Computed values

Crystal  Symmetry  System  Theory  Remark  Result  measured
vacancy-ordered double perovskite Rb2PdBr6  Fm-3m  (110) surface, 10.9 Å film  HSE06  -  E_vac − E_CBM 5.44 eV  -
double perovskite calcium orthotellurate  -  silver-for-calcium substitution (Ag_Ca) (6-fold site), 1 in 12  r²SCAN  -  net spin magnetization integrated over the cell 1 μ_B; maximum local spin moment 0.447 μ_B  -
Be15FeCu16  #225  -  LAK  -  electronic DOS in a window of about ±0.4 eV centered on the Fermi energy 0.292 states/eV per atom; spin polarization near the Fermi level -14.88 %; maximum local spin moment 2.963 μ_B  -
BaEu3H4Cl4  I4mm  -  r²SCAN  -  incompressibility 42 GPa  -
CrPd12Sn3  #123  -  r²SCAN  -  cell parameter a 3.988 angstrom; cell length c 15.81 angstrom  -
ScAuZnAl  #216  -  optB88-vdW  -  electronic DOS in a window of about ±0.2 eV centered on the Fermi energy 0.303 states/eV per atom; average electron speed at the Fermi level 7.934 10⁵ m/s  -
Pd2B  Pnnm  Ti substituting for Pd, 1 in 16  PBEsol  -  electronic DOS in a window of about ±0.4 eV centered on the Fermi energy 0.340 states/eV per atom  -
Zn3S2Te  #44  -  HSE06  -  cell volume per atom 22.7 A^3/atom  -
Hf2CoN2  I4/mmm  (001) surface, 11.6 Å film  rMS-RPBEl  doubtful: it includes the strain energy of another functional's geometry  specific surface energy 1.29 J/m2  -
zinc telluride (ZnTe)  #181  (11-20) facet, 11.4 Å film  PET-OMat-S (machine-learned potential)  -  specific surface energy 0.27 J/m2  ZnTe (F-43m): surface energy 0.56 J/m² ((110) face, fracture energy, fracture experiments)
ordered Si0.5Ge0.375Sn0.125  #35  -  r²SCAN  -  cell parameter a 7.992 angstrom; lattice constant b 8.020 angstrom; cell length c 5.668 angstrom  -
VPtSe4  -  nanosheet  r²SCAN  doubtful  ionisation energy 5.43 eV  -